boron antimonide [P-6m2, No. 187]; HSE06@PBE (remark: doubtful: the step to a band edge, which was taken from another method's bands, may not hold here); calculated E_gap: 0.28 eV